Computed values

Crystal  Space group  Case  Method  Remark  Result
LiNbOsSn  F-43m  -  DFT-PBEsol  -  lowest optical phonon at the zone centre (negative if imaginary) 177.5 cm⁻¹; mean electronic relative permittivity 25.65; long-wavelength refractive index (mean over directions) 5.064; birefringence (extraordinary less ordinary index) 0.000
Ba1 Cu2 Sn1  R3̄m  -  DFT-r2SCAN  -  resistivity from phonons at 300 K (in the basal plane) 20.78 μΩ cm; resistivity from phonons at 300 K (along c) 92.32 μΩ cm; electron-phonon coupling constant λ 0.462; electrons' mean free path at 300 K 7.960 nm
Al2 La1 Si2  P3̄m1  +1% biaxial strain parallel to (0001)  PBEsol+D3  -  volume 21.1 Å³ per atom
B4 Mo1 Ta2  Immm  -  DFT-PBEsol  -  formation energy -0.66 eV per atom
In1 N6 Sc2 Y3  C2/m  -  AM05  -  volume 13.0 Å³ per atom
Ni1 Ti2  I4/mmm  in the Ti₂Au lattice  DFT-r2SCAN  -  resistivity times mean free path, ρλ (in the basal plane) 12.39 10⁻¹⁶ Ω m²; resistivity times mean free path, ρλ (along c) 8.236 10⁻¹⁶ Ω m²
Ti2Mo2Rh  I4/mmm  -  rMS-RPBEl  -  formation energy -0.49 eV per atom
BaSrLaRuO6  R3  -  r2SCAN+rVV10  not the ground state  net magnetic moment 0.30 μB per atom
Mn1 Te4 Zn3  P4̄2m  +0.8% biaxial strain parallel to (110)  vdW-DF2  -  largest spin moment on one atom 4.123 μB
Ga1 Mn2 W1  P4/mmm  -  DFT-PBEsol  -  volume 12.5 Å³ per atom
As2 Ga5 P2 Sb1  I4̄m2  -  TASK  doubtful  mean electron effective mass 0.21 electron masses
AlB2N3  Cmc21  +1% biaxial strain in the (001) plane  TASK  -  calculated band gap 5.70 eV
Ba1 Hf1 La2 O6  R3  in the SrLa₂HfO₆ lattice  DFT-r2SCAN  -  lowest optical phonon at the zone centre (negative if imaginary) 98.61 cm⁻¹; mean electronic relative permittivity 4.153; long-wavelength refractive index (mean over directions) 2.038; birefringence (extraordinary less ordinary index) -0.063
4H-Ag  -  uniaxially strained by -2.4% along [112̄0]  EAM (force field)  without LO-TO splitting  highest zone-center phonon frequency 171 cm⁻¹
AlB2-type MgB2  P6/mmm  +3% shear strain between [1-100] and [11-20]  CHGNet 0.3.0 (machine-learned potential)  -  lowest optical phonon at the zone centre (negative if imaginary) 144.2 cm⁻¹
Rh3 Sb1  Pm3̄m  -  DFT-HSE06  -  calculated band gap 0.00 eV
Pd1 Te5  Cmmm  under an applied pressure of 1.5 GPa  WC  doubtful  density of states within about 0.2 eV of the Fermi level 0.368 states/eV per atom
C2 Ti1 W2  Immm  -  PET-OMAD-S (machine-learned potential)  -  formation energy -0.36 eV per atom
Ge2 La1 Mg1  P4/mmm  in the MgLaSn₂ lattice  rev-vdW-DF2  -  density of states within about 0.2 eV of the Fermi level 0.586 states/eV per atom; mean Fermi velocity 6.401 10⁵ m/s
Al2 Se4 Zn1  P4̄2m  -  DFT-PBEsol  -  lowest optical phonon at the zone centre (negative if imaginary) 80.63 cm⁻¹; mean lattice thermal conductivity at 300 K 9.528 W/(m K); lattice thermal conductivity across the c axis at 300 K 10.36 W/(m K); lattice thermal conductivity along the c axis at 300 K 7.857 W/(m K); mean lattice thermal conductivity at 300 K with a single isotope of each element 9.983 W/(m K)
Al2 S4 Te1  C2/m  -  PET-MAD-S 1.6+D3(BJ) (machine-learned potential)  -  bulk modulus 23 GPa
ordered Al₀.₈Ga₀.₂N  R3̄m  -  PET-MAD-S 1.6 (machine-learned potential)  -  formation energy -1.23 eV per atom
Al2 As6 B1 Ga3  P3m1  ε_biax = +1.6% in the (0001) plane, all other strains zero  DFT-HSE06  -  calculated smallest direct gap 0.578 eV; energy relative to the unstrained cell 6.367 meV/atom; mean in-plane stress, positive in tension 2.877 GPa
Al1 B2  P6/mmm  uniaxially strained by -0.5% along [0001]  HISS  -  volume 8.3 Å³ per atom
O4 Rh1 Sb1  Cmmm  -  PBEsol+DMFT  -  calculated band gap 0.62 eV
C4 Hf1 Mo1 Si2  P3m1  -1% biaxial strain parallel to (0001)  r2SCAN+SOC  -  energy relative to the unstrained cell 3.196 meV/atom; mean in-plane stress, positive in tension -4.182 GPa
Au1 V1  P4/nmm  -  DFT-r2SCAN  doubtful  elastic constant C44 92.99 GPa; Poisson's ratio (Hill average) 0.338
LaNiPdAs2  I-4m2  +1.5% biaxial strain in the (110) plane, other dimensions held  PBEsol+DMFT  -  largest lasting moment of a d shell in the paramagnet 0.061 μB; largest instantaneous moment of a d shell 0.977 μB; mass enhancement of the quasiparticles 1.198
Ge2 In1 Sb1  I4̄2d  -  SevenNet-l3i5 (machine-learned potential)  -  formation energy 0.14 eV per atom
Sc4Ir  P-1  -  DFT-PBEsol  -  density of states within about 0.4 eV of the Fermi level 1.116 states/eV per atom; highest zone-centre vibration of the computed cell 257.4 cm⁻¹
BaSrCdAs2  Cmc21  -  LC-ωPBE  -  calculated band gap 5.48 eV
TiW3  Immm  -  OFR2  -  density of states within about 0.2 eV of the Fermi level 0.737 states/eV per atom; mean Fermi velocity 4.423 10⁵ m/s